Nb2 S6 Se1 Sn2 Te1 [P3m1, trigonal] by PET-MAD-S 1.6 (machine-learned potential) (remark: doubtful: it includes the strain energy of another functional's geometry) => heat of formation -0.72 eV/atom